- MoSiC₂ (P4̄m2, no. 115), at 5 gigapascals: SevenNet-0 (machine-learned potential) volume 11.3 Å³/atom
- Hf4CoNi3Ge4 (I-42m): PET-OMat-S (machine-learned potential) volume 15.6 Å³/atom
- MgPb₂SeTe₂ (I4/mmm, no. 139): PET-OMat-S (machine-learned potential) volume 31.8 Å³/atom
- Sr5CaHg4 (P4/mmm): r²SCAN volume 34.7 Å³/atom